Calculated properties

At the LAK on r²SCAN geometries level, an O atom (bonded to 1 In and 2 Ga; 3.51 Å from the defect) at interstitial H (charge -1; as a hydroxyl; nearest metals Ga at 2.6 Å, Zn at 2.6 Å, Zn at 2.8 Å, In at 2.9 Å and In at 3.1 Å) in amorphous InGaZnO₄ (remark: such values missed their lab check; a learned potential made the glass; metals trap two of the electrons, and in HSE06 such forms are almost never as stable as charge +1) shows a ¹⁷O NMR quadrupolar coupling parameter C_Q of 4.33 MHz.
At the LAK on r²SCAN geometries level, an O atom (bonded to 1 In, 2 Ga and 1 Zn; 3.29 Å from the defect) at interstitial H (charge -1; as a hydroxyl; nearest metals Ga at 2.6 Å, In at 2.6 Å, Ga at 2.6 Å, In at 2.7 Å and Ga at 3.1 Å) in amorphous 2:2:1 indium-gallium-zinc oxide (remark: such values missed their lab check; a learned potential made the glass; it may ionize in a larger cell; metals trap two of the electrons, and in HSE06 such forms are almost never as stable as charge +1) shows a ¹⁷O NMR quadrupolar coupling parameter C_Q of 3.49 MHz.
At the r²SCAN with semicore states level, an O atom (bonded to 1 Ga and 2 Zn at 1.80 to 1.94 Å) (the higher in coupling of 2 such) in amorphous 1:3:2 indium-gallium-zinc oxide (defect-free, melt-quenched sample 4) (remark: such values missed their lab check; a learned potential made the glass) shows a ¹⁷O NMR quadrupolar coupling parameter C_Q of 5.50 MHz.
At the DFT (r2SCAN) level, an O atom (neighbours Ga at 1.87 Å (which has 4 O), Zn at 2.12 Å (4 O), Zn at 2.12 Å (4 O), In at 2.39 Å (6 O); 3.96 Å from the defect) at an O vacancy holding one H (charge +1; as H on metal; the missing O was bonded to 2 In and 2 Zn; nearest metals In at 1.9 Å, Zn at 2.5 Å, In at 2.6 Å, Zn at 3.0 Å and Zn at 3.4 Å) in amorphous 1:1:2 indium-gallium-zinc oxide (remark: such values missed their lab check; a learned potential made the glass) shows a ¹⁷O NMR quadrupolar coupling parameter C_Q of 3.35 MHz and an asymmetry η_Q of the quadrupole coupling tensor of 0.25.
At the LAK on r²SCAN geometries level, an O atom (bonded to 3 In and 1 Ga; 3.43 Å from the defect) at an O vacancy (charge +2; the missing O was bonded to 1 In and 2 Ga; nearest metals Ga at 2.6 Å, In at 2.7 Å, Ga at 2.8 Å, Zn at 3.3 Å and Ga at 3.3 Å) in amorphous 2:1:2 indium-gallium-zinc oxide (remark: such values missed their lab check; a learned potential made the glass) shows a ¹⁷O NMR quadrupolar coupling parameter C_Q of -4.04 MHz.
At the DFT (r2SCAN) level, an O atom (bonded to 1 In and 3 Zn; 3.45 Å from the defect) at interstitial H (charge +1; as a hydroxyl; nearest metals Zn at 2.5 Å, Zn at 2.5 Å, Zn at 2.6 Å, Zn at 2.6 Å and Zn at 2.6 Å) in amorphous ternary oxide containing indium and zinc in a mole ratio of 1 to 3 (remark: such values missed their lab check; a learned potential made the glass; includes a lasting rearrangement of the glass) shows a ¹⁷O NMR quadrupolar coupling parameter C_Q of 1.78 MHz and an asymmetry η_Q of the quadrupole coupling tensor of 0.51.
At the LAK on r²SCAN geometries level, an O atom (bonded to 3 Ga; 2.80 Å from the defect) at an O vacancy holding one H (charge +1; as H on metal; the missing O was bonded to 3 Ga; nearest metals Ga at 1.7 Å, Ga at 1.8 Å, Ga at 2.4 Å, Ga at 3.0 Å and Ga at 3.1 Å) in amorphous Ga₂O₃ (remark: such values missed their lab check; a learned potential made the glass; includes a lasting rearrangement of the glass) shows a ¹⁷O NMR quadrupolar coupling parameter C_Q of 6.06 MHz.
At the LAK on r²SCAN geometries level, an O atom (bonded to 3 In and 1 Zn; 3.50 Å from the defect) at interstitial H (charge -1; as a hydroxyl; nearest metals In at 2.6 Å, In at 2.6 Å, In at 2.6 Å, In at 2.7 Å and In at 3.4 Å) in amorphous 10:1:1 indium-gallium-zinc oxide (remark: such values missed their lab check; a learned potential made the glass; it may ionize in a larger cell; metals trap two of the electrons, and in HSE06 such forms are almost never as stable as charge +1) shows a ¹⁷O NMR quadrupolar coupling parameter C_Q of 1.77 MHz.
At the r²SCAN with semicore states level, an O atom (bonded to 2 In, 1 Ga and 1 Zn at 1.94 to 2.23 Å) in amorphous In-Ga-Zn oxide (In:Ga:Zn = 2:1:1) (defect-free, quenched sample 4) (remark: such values missed their lab check; a learned potential made the glass) shows a ¹⁷O NMR quadrupolar coupling parameter C_Q of 1.94 MHz.
According to DFT (r2SCAN), an O atom (bonded to 4 In; 2.88 Å from the defect) at an O vacancy holding one H (charge +1; as H on metal; the missing O was bonded to 4 In; nearest metals In at 2.0 Å, In at 2.2 Å, In at 2.8 Å, In at 3.0 Å and In at 3.6 Å) in amorphous ternary oxide containing indium and zinc in a mole ratio of 5 to 1 (remark: such values missed their lab check; a learned potential made the glass) has a ¹⁷O NMR quadrupolar coupling parameter C_Q of -1.94 MHz and an asymmetry η_Q of the quadrupole coupling tensor of 0.17.
According to LAK on r²SCAN geometries, an O atom (bonded to 1 Ga and 3 Zn; 2.63 Å from the defect) at an O vacancy holding one H (charge -1; as H on metal; the missing O was bonded to 1 Ga and 3 Zn; nearest metals Ga at 1.7 Å, Zn at 2.0 Å, Zn at 2.5 Å, Zn at 2.6 Å and Zn at 3.3 Å) in amorphous 1:1:4 indium-gallium-zinc oxide (remark: such values missed their lab check; a learned potential made the glass; it may ionize in a larger cell; metals trap two of the electrons, and in HSE06 such forms are almost never as stable as charge +1; includes a lasting rearrangement of the glass) has a ¹⁷O NMR quadrupolar coupling parameter C_Q of -2.81 MHz.
According to HSE06 on r²SCAN geometries, an O atom (bonded to 1 In and 2 Ga; 3.59 Å from the defect) at an O vacancy (charge +2; the missing O was bonded to 1 In and 2 Ga; nearest metals Ga at 1.8 Å, In at 2.3 Å, Ga at 2.7 Å, Ga at 2.8 Å and In at 3.2 Å) in amorphous In-Ga oxide (In:Ga = 1:1) (remark: such values missed their lab check; a learned potential made the glass; includes a lasting rearrangement of the glass) has a ¹⁷O NMR quadrupolar coupling parameter C_Q of 4.79 MHz.
According to HSE06 on r²SCAN geometries, an O atom (bonded to 1 In and 3 Zn; 3.48 Å from the defect) at an O vacancy (charge +2; the missing O was bonded to 2 In and 2 Zn; nearest metals In at 2.5 Å, Zn at 2.6 Å, Zn at 2.6 Å, Zn at 2.6 Å and In at 2.7 Å) in amorphous 5:1:6 indium-gallium-zinc oxide (remark: such values missed their lab check; a learned potential made the glass) has a ¹⁷O NMR quadrupolar coupling parameter C_Q of 1.21 MHz.
At the LAK on r²SCAN geometries level, an O atom (of a hydroxyl; neighbours Zn at 2.00 Å (which has 3 O), Zn at 2.03 Å (4 O), Zn at 2.08 Å (5 O); H at 1.008 Å; 1.01 Å from the defect) at interstitial H (charge -1; as a hydroxyl; nearest metals Zn at 2.3 Å, Zn at 2.3 Å, Zn at 2.6 Å, Zn at 2.7 Å and Zn at 2.9 Å) in amorphous ternary oxide containing indium and zinc in a mole ratio of 1 to 5 (remark: such values missed their lab check; a learned potential made the glass; it may ionize in a larger cell; metals trap two of the electrons, and in HSE06 such forms are almost never as stable as charge +1) shows a ¹⁷O NMR quadrupolar coupling parameter C_Q of -4.70 MHz and an asymmetry η_Q of the quadrupole coupling tensor of 0.43.
At the DFT (r2SCAN) level, an O atom (bonded to 2 In and 2 Zn; 3.74 Å from the defect) at an O vacancy holding one H (charge -1; as H on metal; the missing O was bonded to 1 Ga and 2 Zn; nearest metals In at 1.6 Å, In at 1.8 Å, Zn at 1.9 Å, Zn at 3.5 Å and In at 3.6 Å) in amorphous 5:1:3 indium-gallium-zinc oxide (remark: such values missed their lab check; a learned potential made the glass; it may ionize in a larger cell; metals trap two of the electrons, and in HSE06 such forms are almost never as stable as charge +1) shows a ¹⁷O NMR quadrupolar coupling parameter C_Q of -1.63 MHz and an asymmetry η_Q of the quadrupole coupling tensor of 0.41.
According to DFT (r2SCAN), an O atom (bonded to 3 In and 1 Zn; 3.45 Å from the defect) at an O vacancy holding one H (charge +1; as H on metal; the missing O was bonded to 4 In; nearest metals In at 2.1 Å, In at 2.2 Å, In at 2.8 Å, Zn at 3.2 Å and In at 3.2 Å) in amorphous In-Zn oxide (In:Zn = 1:1) (remark: such values missed their lab check; a learned potential made the glass; includes a lasting rearrangement of the glass) has a ¹⁷O NMR quadrupolar coupling parameter C_Q of 3.98 MHz and an asymmetry η_Q of the quadrupole coupling tensor of 0.14.
At the DFT (r2SCAN) level, an O atom (neighbours Ga at 1.84 Å (which has 4 O), In at 2.11 Å (5 O), In at 2.21 Å (6 O); 2.57 Å from the defect) at an O vacancy (charge 0; the missing O was bonded to 2 In and 2 Ga; nearest metals Ga at 1.8 Å, In at 1.9 Å, Ga at 2.2 Å, In at 2.7 Å and Ga at 3.3 Å) in amorphous ternary oxide containing indium and gallium in a mole ratio of 3 to 1 (remark: such values missed their lab check; a learned potential made the glass; it may ionize in a larger cell) shows a ¹⁷O NMR quadrupolar coupling parameter C_Q of 5.26 MHz and an asymmetry η_Q of the quadrupole coupling tensor of 0.14.
According to DFT (r2SCAN), an O atom (bonded to 1 Ga and 2 Zn; 3.17 Å from the defect) at an O vacancy holding one H (charge -1; as H on metal; the missing O was bonded to 3 Ga; nearest metals Ga at 1.9 Å, Ga at 1.9 Å, Ga at 2.3 Å, Zn at 3.2 Å and Ga at 3.3 Å) in amorphous Ga-Zn oxide (Ga:Zn = 2:1) (remark: such values missed their lab check; a learned potential made the glass; metals trap two of the electrons, and in HSE06 such forms are almost never as stable as charge +1) has a ¹⁷O NMR quadrupolar coupling parameter C_Q of -4.05 MHz and an asymmetry η_Q of the quadrupole coupling tensor of 0.56.
According to LAK on r²SCAN geometries, an O atom (bonded to 3 In; 2.72 Å from the defect) at an O vacancy (charge 0; the missing O was bonded to 3 In and 1 Zn; nearest metals In at 1.7 Å, Zn at 1.8 Å, In at 2.2 Å, In at 3.0 Å and In at 3.3 Å) in amorphous ternary oxide containing indium and zinc in a mole ratio of 2 to 1 (remark: such values missed their lab check; a learned potential made the glass; it may ionize in a larger cell) has a ¹⁷O NMR quadrupolar coupling parameter C_Q of 3.03 MHz.
According to DFT (r2SCAN), an O atom (bonded to 2 Ga and 2 Zn; 3.30 Å from the defect) at interstitial H (charge -1; as H on metal; nearest metals Zn at 1.6 Å, Zn at 1.7 Å, Zn at 2.9 Å, Ga at 3.0 Å and Zn at 3.2 Å) in amorphous ternary oxide containing gallium and zinc in a mole ratio of 1 to 2 (remark: such values missed their lab check; a learned potential made the glass; usually not the lowest form at this charge) has a ¹⁷O NMR quadrupolar coupling parameter C_Q of 4.74 MHz and an asymmetry η_Q of the quadrupole coupling tensor of 0.65.
At the LAK on r²SCAN geometries level, an O atom (bonded to 3 Ga; 3.73 Å from the defect) at an O vacancy holding one H (charge -1; as H on metal; the missing O was bonded to 3 Ga; nearest metals Ga at 1.6 Å, In at 1.8 Å, Ga at 2.1 Å, Ga at 3.1 Å and Ga at 3.4 Å) in amorphous ternary oxide containing indium and gallium in a mole ratio of 1 to 5 (remark: such values missed their lab check; a learned potential made the glass; metals trap two of the electrons, and in HSE06 such forms are almost never as stable as charge +1) shows a ¹⁷O NMR quadrupolar coupling parameter C_Q of 6.21 MHz.
At the DFT (r2SCAN) level, an O atom (bonded to 3 In and 1 Zn; 3.38 Å from the defect) at an O vacancy holding one H (charge -1; as H on metal; the missing O was bonded to 3 Ga; nearest metals In at 1.6 Å, Zn at 1.7 Å, In at 2.6 Å, Ga at 2.7 Å and Zn at 3.9 Å) in amorphous 1:2:1 indium-gallium-zinc oxide (remark: such values missed their lab check; a learned potential made the glass; metals trap two of the electrons, and in HSE06 such forms are almost never as stable as charge +1) shows a ¹⁷O NMR quadrupolar coupling parameter C_Q of -2.38 MHz and an asymmetry η_Q of the quadrupole coupling tensor of 0.85.
At the LAK on r²SCAN geometries level, an O atom (bonded to 2 In and 1 Zn at 1.96 to 2.12 Å) in amorphous 4:1:1 indium-gallium-zinc oxide (defect-free, melt-quenched sample 2) (remark: such values missed their lab check; a learned potential made the glass) shows a ¹⁷O NMR quadrupolar coupling parameter C_Q of 5.53 MHz.
According to HSE06 on r²SCAN geometries, an O atom (bonded to 3 In and 1 Zn; 3.68 Å from the defect) at an O vacancy holding one H (charge +1; as H on metal; the missing O was bonded to 1 In, 2 Ga and 1 Zn; nearest metals Ga at 1.8 Å, Zn at 2.0 Å, Ga at 2.3 Å, In at 2.6 Å and In at 3.3 Å) in amorphous In-Ga-Zn oxide (In:Ga:Zn = 2:1:3) (remark: such values missed their lab check; a learned potential made the glass) has a ¹⁷O NMR quadrupolar coupling parameter C_Q of 3.05 MHz.